Compound	Symmetry	Method	Work function [eV]
orthorhombic Rh2ZnB(130)	Cmcm, orthorhombic	DFT-r2SCAN	5.05